Within HSE06, a neutral mercury-on-selenium antisite in Cd3HgS3Se (Amm2) (32 atoms per supercell) (remark: doubtful: the moment doesn't fit the electron count, so bands are partly filled on this k-mesh) is found to have a theoretical width of the largest electronic gap close to EF of 1.510 eV, a theoretical highest occupied to lowest unoccupied eigenvalue gap of 0.000 eV, a total magnetization of the cell of 1.5 μ_B and a largest local magnetic moment (spin contribution) of 0.165 μ_B. the WIr2Al8(001) surface (Immm) (5.5-Å-thick slab) was studied in r²SCAN+SOC, where its theoretical band gap Eg equals 0.00 eV. gray antimony (Sb) was studied in AM05, where its DOS within ~0.4 eV of EF equals 0.207 states/eV per atom. W3SeS4Te (Cm) was studied in r²SCAN+D3(BJ), where its ΔHf equals -0.76 eV/atom. Within PET-OMat-S (machine-learned potential), the Ti2CoZn(110) surface (P4/mmm) (4.2-Å-thick slab) is found to have a surface formation energy of 1.57 J m-2. Within HSE06, the InGaSSe(100) surface (Pmn21) (11.7-Å-thick slab) is found to have a theoretical minimum direct energy gap of 2.079 eV. Within r²SCAN+D3(BJ)-ATM, Ba2VO4 (P21/c) is found to have a largest local magnetic moment (spin contribution) of 0.725 μ_B. RbBr2Cl (Cm) was studied in HSE06, where its theoretical band gap Eg equals 3.37 eV.